DFT results

Calculations on MoF5* on Mo(111) with optB88-vdW//rev-vdW-DF2 (remark: the same calculation in rev-vdW-DF2 missed its lab check; some starts fell apart, so it may be short-lived) yield an adsorption energy E_ads (negative = bound) of -5.00 eV and a formation energy (reference species: Mo(s), HF(g), H2(g)) of -6.03 eV.
With r2SCAN+rVV10, we obtain for an AbA BcB CaC AbA homostructure of 4 MoS2 monolayers (bottom-up stacking notation, uppercase anions, clamped-ion calculation in an external out-of-plane field D/ε0 (up is positive)) (remark: not checked against measurements) a perpendicular electronic 2D polarizability α2D/ε_0 (slope of potential step vs. external field) of 20.56 Å.
With harmonic transition-state theory on r2SCAN+rVV10//rev-vdW-DF2, we obtain for the reaction CH2C(CH)CCH* → CH2C(C)CCH* + H* on Ru/Si-terminated CsCl-type RuSi(110) (remark: the same calculation in rev-vdW-DF2 missed its lab check on barriers; the surface itself rearranges) a log10(kf/s⁻¹) at 200 °C of 3.3, a log10(kf/s⁻¹) at 300 °C of 5.1, a log10(kf/s⁻¹) at 400 °C of 6.4 and a log10 kb (s⁻¹ per site, unit coverages) at 300 °C of 9.6.
With PBEsol ΔSCF on r2SCAN+rVV10 geometries, we obtain for a C atom (in a molecule with no bond to the surface; bonded to H and 2 C; one of 5 alike) of intact adsorbed aniline on α-cristobalite SiO2(101) with 4.9 Q³ silanols/nm² (coverage 0.61 × 10¹⁴ cm⁻²) (remark: its lab check passed, but had no case like this) a C 1s core-level binding energy (CLBE, from the surface's pre-adsorption vacuum level, aligned to one measured peak) of 290.24 eV.
With HSE06 (relaxed in HSE06), we obtain for interstitial O in amorphous Ga-Zn-O with an Ga/Zn atomic ratio of 1/5 (site with a peroxide configuration at q = 0, O–Ga = 1.94 Å and O–Zn = 2.05, 2.23 Å on one O, O–Zn = 1.97, 2.14 Å on the other) (remark: a learned potential made the glass; not checked against measurements, and a related check on crystals missed; one site in one model; a lower form of another sort isn't counted) an effective Hubbard correlation energy U of the defect of -0.67 eV.
Calculations on Te_O in beta-Ga2O3 (C2/m, no. 12) (O site with Ga coordination number 3 and average bond distance 1.91 Å, supercell moment 0 μB for charge +4, 1 μB for charge +3) with hybrid DFT (HSE06) (remark: the same atoms are lower as another defect; a lower electronic state was found; one charge is never the lowest (negative U); from an extrapolated curve; such values missed their lab check) yield a lattice relaxation energy in charge state +3, starting from the relaxed structure of charge state +4 of 1.98 eV.
Calculations on thermal atomic layer deposition of MoSi2 from MoF6 followed by Si2H6 on the Si-terminated (112) surface of tetragonal MoSi2 (doses: 10 Pa for 2 s then 100 Pa for 10 s, with 5 s purges) with a mean-field microkinetic model on optB88-vdW//rev-vdW-DF2 (worse than guessing on published processes) (remark: this model missed its lab check; some by-products' volatility is assumed; saturation is unsure, as dense layers rebuild the surface; a dose's limit may be the assumed depth at some temperatures) yield a T_low of the atomic layer deposition window, scanned from 50 to 400 °C of 250 °C and an upper temperature limit of the ALD window (scanned from 50 to 400 °C) of 400 °C.
Calculations on the reaction Ru(EtCp)2 → C14H17Ru* + H* (by C-H scission; Ru(EtCp)2 = bis(ethylcyclopentadienyl)ruthenium) at a full inhibitor layer of 3-hexyne (bound by hexyne → C6H9* + ½ H2; 3.4 per nm²), less one molecule per cell, on bare W(110) slab (A = 1.48 nm², P = 10 Pa) with transition-state theory on r2SCAN+rVV10 (remark: not checked against measurements; assumes that the H is carried off; with estimated vibrations) yield a log10 of the net rate per site in s⁻¹ at 150 °C, ignoring competing reactions of -0.7, a log10 of the net rate per site in s⁻¹ at 250 °C, ignoring competing reactions of -0.9 and a log10 of the net rate per site in s⁻¹ at 350 °C, ignoring competing reactions of -1.0.
With binary-encounter-Bethe (BEB) theory on Hartree-Fock orbitals with an ωB97M-V threshold, we obtain for gaseous Hf(OEt)2 (name: diethoxohafnium) (remark: not checked against measurements; Hartree-Fock's electronic state may differ from DFT's) a σ_ion (total, electron impact, 50 eV) of 17.5 Å², a σ_ion (total, electron impact, 70 eV) of 18.5 Å², a σ_ion (total, electron impact, 100 eV) of 18.0 Å², a σ_ion (total, electron impact, 200 eV) of 14.4 Å², a σ_ion (total, electron impact, 500 eV) of 8.55 Å² and a σ_ion (total, electron impact, 1000 eV) of 5.21 Å².
Calculations on diffusion of interstitial N in cubic ScAl3 (Pm-3m, no. 221) (p(N2) = 1 bar, dilute-solution approximation, compound formation neglected) with r2SCAN + harmonic transition-state theory (remark: not checked against measurements; beyond the dilute limit, so only a formal value) yield a log10 permeability in atoms/(m·s) at 100 °C of 12.1, a log10 permeability in atoms/(m·s) at 400 °C of 14.7 and a log10 permeability in atoms/(m·s) at 800 °C of 16.0.
Calculations on V_Al in α-Al2O3 (R-3c, no. 167) (charge +1, spin 1, about C1 symmetry, nucleus: O with 4 Al at 1.86 to 2.07 Å, 2.28 Å from the atom with the most spin) with PBEsol on HSE06 geometries (remark: the state is in doubt) yield an a_iso(¹⁷O) of -12.6 MHz, an electron–nuclear dipolar coupling constant T for ¹⁷O (A∥ = A_iso + 2T) of -13.3 MHz, a nuclear quadrupole coupling constant of ¹⁷O of 3.36 MHz and an atomic spin population (Voronoi partitioning) of 0.163 electrons.
Calculations on the reaction triazole → C2H2N3* + H* (by N-H scission; triazole = 1,2,4-triazole) on bare Cu(111) slab (0.88 nm² of surface per supercell) with r2SCAN+rVV10 yield a N–H separation at the saddle point for the bond that breaks of 1.47 Å, a TS imaginary frequency (lower bound) of 1261 cm^-1 and a ΔE_ZPE of the transition state with respect to the isolated reactants of -0.21 eV.
With PBE0-D3(BJ)//ωB97X-D3(BJ), we obtain for the gas-phase dissociative ionization e⁻ + ZrCpF3 → ZrF3⁺ + Cp + 2 e⁻ (remark: not checked against measurements) a minimum energy thermochemically required for the reaction at 0 K of 12.01 eV.
With RPBE on rescaled r2SCAN geometries, we obtain for an isolated [110] nanowire with a diameter of 0.95 nm, made of tetragonal TaAs (I4_1md, no. 109) (modeled as a periodic Ta10As10 cell of 20 atoms) (remark: not checked against measurements; partly reconstructed from the ideal cut) an E − E_bulk per atom at 0 K of 0.542 eV/atom and an effective surface energy γ_eff at 0 K (excess energy per nominal area) of 1.17 J/m².
Calculations on an extra N atom in amorphous TaN (in one cell, at the highest saddle of the easiest endless path, with nearby atoms Ta 1.96, Ta 2.29, Ta 2.36 Å away, without zero-point energy) with PBEsol on rescaled r2SCAN geometries (remark: not checked against measurements; the glass itself settled at a site, which makes this unsure; a most stable site has a host atom moved to another place, and a lower one may have been missed; exchange with the host's own atoms wasn't searched, and may be easier; for H in metallic glasses such barriers are mostly above the measured ones; a learned potential made the glass) yield an Ea,diff of 2.86 eV.
Calculations on amorphous TaN with one Ta atom replaced by Nb (site-averaged) with DFT (r2SCAN) (remark: not checked against measurements; a learned potential made the glass; sites were chosen for an easy hop of the host's atom) yield an Eb(solute–V_Ta), neighbouring pair, positive for attraction of -0.08 eV, a migration energy for exchange with a neighbouring Ta vacancy of 1.56 eV and a vacancy-mechanism activation energy referenced to Ta self-diffusion, ΔEm − Eb with Eb positive for attraction of -0.11 eV.